Simulation summary

| crystal | space group | method | remark | ΔE_f [eV per atom] |
|---|---|---|---|---|
| PtAg4 | Im-3m | PET-OMat-S (machine-learned potential) | - | 0.4 |
| Li3PbGaTe4 | P-43m | BLYP | - | -0.6 |
| NaLaRu2O6 | P4/mmm | SevenNet-l3i5 (machine-learned potential) | - | -1.6 |
| tungsten trisulphide (WS3) | P6/mmm | PET-MAD-S 1.6 (machine-learned potential) | doubtful: it includes the strain energy of another functional's geometry | -0.2 |
| ordered PbS0.25Se0.25Te0.5 | Pm | LDA | doubtful: it includes the strain energy of another functional's geometry | -0.4 |
| CdCoO2 | P4/mmm | RPBE | not the ground state; doubtful: it includes the strain energy of another functional's geometry | -0.5 |
| ordered CdSe0.5Te0.5 | R-3m | PBEsol+D3 | doubtful: it includes the strain energy of another functional's geometry | -0.4 |
| GeSi2O6 | C2/c | PBE | - | -2.3 |